First-principles data

[DFT (PBEsol)] ordered K₀.₅Rb₀.₅NaS (space group P4mm): elastic stiffness constant C13 = 19.05 GPa, elastic stiffness constant C33 = 39.20 GPa, elastic stiffness constant C44 = 11.43 GPa, Poisson's ratio (Voigt–Reuss–Hill average) = 0.278, polycrystalline P-wave velocity = 4.128 km s⁻¹, transverse wave speed c_T in a polycrystalline solid = 2.288 km s⁻¹
[DFT (PBEsol)] TaAlC2 (space group P4/mmm): elastic stiffness constant C13 = 139.7 GPa, elastic stiffness constant C33 = 480.8 GPa, elastic stiffness constant C44 = 164.3 GPa, Poisson's ratio (Voigt–Reuss–Hill average) = 0.231, polycrystalline P-wave velocity = 7.403 km s⁻¹, transverse wave speed c_T in a polycrystalline solid = 4.378 km s⁻¹
[DFT (PBEsol)] BeCdSi₂P₄ (space group I4̄): elastic stiffness constant C13 = 66.11 GPa, elastic stiffness constant C33 = 139.5 GPa, elastic stiffness constant C44 = 66.29 GPa, Poisson's ratio (Voigt–Reuss–Hill average) = 0.256, polycrystalline P-wave velocity = 6.876 km s⁻¹, transverse wave speed c_T in a polycrystalline solid = 3.938 km s⁻¹
[DFT (PBEsol)] BaZnNiGa (space group R3m): elastic stiffness constant C13 = 24.12 GPa, elastic stiffness constant C33 = 83.05 GPa, elastic stiffness constant C44 = 4.49 GPa, Drude plasma energy ħω_p averaged over directions = 4.226 eV, basal-plane Drude plasma energy ħω_p = 4.875 eV, Drude plasma frequency for light polarized along c = 2.458 eV
[DFT (PBEsol)] KLiPdCl₆ (space group P312): elastic stiffness constant C13 = 10.29 GPa, elastic stiffness constant C33 = 18.92 GPa, elastic stiffness constant C44 = 6.93 GPa, Poisson's ratio (Voigt–Reuss–Hill average) = 0.307, polycrystalline P-wave velocity = 3.065 km s⁻¹, transverse wave speed c_T in a polycrystalline solid = 1.616 km s⁻¹
[HSE06 hybrid DFT] FePdAl₂ (space group P4/mmm): elastic stiffness constant C13 = 112.0 GPa, elastic stiffness constant C33 = 323.2 GPa, elastic stiffness constant C44 = 110.9 GPa, Poisson's ratio (Voigt–Reuss–Hill average) = 0.257, polycrystalline P-wave velocity = 6.790 km s⁻¹, transverse wave speed c_T in a polycrystalline solid = 3.883 km s⁻¹
[DFT (PBEsol)] ordered Mg₀.₂₅Hg₀.₂₅Zn₀.₅Te (space group R3m): elastic stiffness constant C13 = 27.65 GPa, elastic stiffness constant C33 = 78.69 GPa, elastic stiffness constant C44 = 13.39 GPa, Poisson's ratio (Voigt–Reuss–Hill average) = 0.331, polycrystalline P-wave velocity = 3.345 km s⁻¹, transverse wave speed c_T in a polycrystalline solid = 1.680 km s⁻¹
[HSE06 hybrid DFT] ZrRh₂Cu (space group P4/mmm): elastic stiffness constant C13 = 161.8 GPa, elastic stiffness constant C33 = 292.9 GPa, elastic stiffness constant C44 = 103.3 GPa, Poisson's ratio (Voigt–Reuss–Hill average) = 0.304, polycrystalline P-wave velocity = 5.565 km s⁻¹, transverse wave speed c_T in a polycrystalline solid = 2.952 km s⁻¹
[DFT (PBEsol)] SrWS₄ (space group I4₁/a): elastic stiffness constant C13 = 28.71 GPa, elastic stiffness constant C33 = 48.71 GPa, elastic stiffness constant C44 = 13.00 GPa, Poisson's ratio (Voigt–Reuss–Hill average) = 0.361, polycrystalline P-wave velocity = 3.490 km s⁻¹, transverse wave speed c_T in a polycrystalline solid = 1.629 km s⁻¹
[DFT (PBEsol)] Be₃Hg₂ZnTe₆ (space group P3m1): elastic stiffness constant C13 = 29.72 GPa, elastic stiffness constant C33 = 116.1 GPa, elastic stiffness constant C44 = 17.80 GPa, Poisson's ratio (Voigt–Reuss–Hill average) = 0.303, polycrystalline P-wave velocity = 3.508 km s⁻¹, transverse wave speed c_T in a polycrystalline solid = 1.866 km s⁻¹
[r2SCAN meta-GGA] Lu₄Al₃N₇ (space group R3m): elastic stiffness constant C13 = 88.90 GPa, elastic stiffness constant C33 = 473.1 GPa, elastic stiffness constant C44 = 136.4 GPa, Poisson's ratio (Voigt–Reuss–Hill average) = 0.246, polycrystalline P-wave velocity = 6.384 km s⁻¹, transverse wave speed c_T in a polycrystalline solid = 3.705 km s⁻¹
[DFT (PBEsol)] ordered ZrIn₀.₅Ga₀.₅ (space group P4/mmm): elastic stiffness constant C13 = 77.83 GPa, elastic stiffness constant C33 = 176.8 GPa, elastic stiffness constant C44 = 85.28 GPa, Poisson's ratio (Voigt–Reuss–Hill average) = 0.289, polycrystalline P-wave velocity = 4.853 km s⁻¹, transverse wave speed c_T in a polycrystalline solid = 2.645 km s⁻¹
[HSE06 hybrid DFT] CaLuSeS (space group R3m): elastic stiffness constant C13 = 50.05 GPa, elastic stiffness constant C33 = 121.4 GPa, elastic stiffness constant C44 = 62.69 GPa, Poisson's ratio (Voigt–Reuss–Hill average) = 0.229, polycrystalline P-wave velocity = 4.794 km s⁻¹, transverse wave speed c_T in a polycrystalline solid = 2.844 km s⁻¹
[DFT (PBEsol)] Cd₂HgZn₃S₆ (space group P3m1): elastic stiffness constant C13 = 47.17 GPa, elastic stiffness constant C33 = 124.3 GPa, elastic stiffness constant C44 = 19.96 GPa, Poisson's ratio (Voigt–Reuss–Hill average) = 0.346, polycrystalline P-wave velocity = 4.374 km s⁻¹, transverse wave speed c_T in a polycrystalline solid = 2.123 km s⁻¹
[SOGGA] NaCa2BiO (space group P4/mmm): elastic stiffness constant C13 = 23.66 GPa, elastic stiffness constant C33 = 100.7 GPa, elastic stiffness constant C44 = 42.73 GPa, Poisson's ratio (Voigt–Reuss–Hill average) = 0.184, polycrystalline P-wave velocity = 4.660 km s⁻¹, transverse wave speed c_T in a polycrystalline solid = 2.900 km s⁻¹
[HSE06 hybrid DFT] SrCa₂Al (space group P4/mmm): elastic stiffness constant C13 = 15.35 GPa, elastic stiffness constant C33 = 31.11 GPa, elastic stiffness constant C44 = 17.37 GPa, Poisson's ratio (Voigt–Reuss–Hill average) = 0.217, polycrystalline P-wave velocity = 4.299 km s⁻¹, transverse wave speed c_T in a polycrystalline solid = 2.584 km s⁻¹
[DFT (PBEsol)] KCu₃S₂ (space group P3̄m1): elastic stiffness constant C13 = 13.01 GPa, elastic stiffness constant C33 = 18.22 GPa, elastic stiffness constant C44 = 13.97 GPa, Poisson's ratio (Voigt–Reuss–Hill average) = 0.253, polycrystalline P-wave velocity = 3.117 km s⁻¹, transverse wave speed c_T in a polycrystalline solid = 1.794 km s⁻¹
[DFT (PBEsol)] Mg₃Zn₂HgS₆ (space group P3m1): elastic stiffness constant C13 = 45.40 GPa, elastic stiffness constant C33 = 107.4 GPa, elastic stiffness constant C44 = 16.84 GPa, Poisson's ratio (Voigt–Reuss–Hill average) = 0.355, polycrystalline P-wave velocity = 4.880 km s⁻¹, transverse wave speed c_T in a polycrystalline solid = 2.311 km s⁻¹
[DFT (PBEsol)] SrAg2S2 (space group P-3m1): elastic stiffness constant C13 = 44.79 GPa, elastic stiffness constant C33 = 103.3 GPa, elastic stiffness constant C44 = 22.40 GPa, Poisson's ratio (Voigt–Reuss–Hill average) = 0.323, polycrystalline P-wave velocity = 4.206 km s⁻¹, transverse wave speed c_T in a polycrystalline solid = 2.151 km s⁻¹
[rVV10] Zr₃S₂Se₄ (space group P3m1): elastic stiffness constant C13 = 11.71 GPa, elastic stiffness constant C33 = 43.57 GPa, elastic stiffness constant C44 = 10.58 GPa, Poisson's ratio (Voigt–Reuss–Hill average) = 0.242
[SG4] AuScS₂ (space group R3̄m): elastic stiffness constant C13 = 65.35 GPa, elastic stiffness constant C33 = 267.9 GPa, elastic stiffness constant C44 = 4.99 GPa, Poisson's ratio (Voigt–Reuss–Hill average) = 0.393
[DFT (PBEsol)] Ba₄SbBiO (space group I4mm): elastic stiffness constant C13 = 19.79 GPa, elastic stiffness constant C33 = 54.46 GPa, elastic stiffness constant C44 = 15.90 GPa, Poisson's ratio (Voigt–Reuss–Hill average) = 0.263, polycrystalline P-wave velocity = 3.168 km s⁻¹, transverse wave speed c_T in a polycrystalline solid = 1.798 km s⁻¹
[HSE06 hybrid DFT] ZrPd₃ (space group I4/mmm): elastic stiffness constant C13 = 143.4 GPa, elastic stiffness constant C33 = 259.3 GPa, elastic stiffness constant C44 = 96.79 GPa, Poisson's ratio (Voigt–Reuss–Hill average) = 0.319, polycrystalline P-wave velocity = 5.120 km s⁻¹, transverse wave speed c_T in a polycrystalline solid = 2.641 km s⁻¹
[DFT (PBEsol)] Eu3Mg2Cu2P4 (space group P-3m1): elastic stiffness constant C13 = 43.44 GPa, elastic stiffness constant C33 = 103.1 GPa, elastic stiffness constant C44 = 57.50 GPa, highest spin magnetic moment among all atomic sites = 6.771 μB, Poisson's ratio (Voigt–Reuss–Hill average) = 0.216, polycrystalline P-wave velocity = 4.949 km s⁻¹